Simulation summary

* SrRuSi3 (I4mm), (100) surface, 4.2 Å film: PBEsol D(E) averaged from about 0.2 eV below to about 0.2 eV above EF 0.681 states/eV per atom
* AgSnCrSe3 (Cmcm): PET-OMat-S (machine-learned potential) volume 24.3 Å³ per atom
* ZrSn2S5Se (Cm): HSE06+D3 calculated band gap 1.30 eV
* Tl2PbHfS4 (C2/c), Hf_Pb^0 defect, supercell size: 32 atoms, reference: pure elements: HSE06 (remark: doubtful: it includes the strain energy of another functional's geometry) formation energy -0.49 eV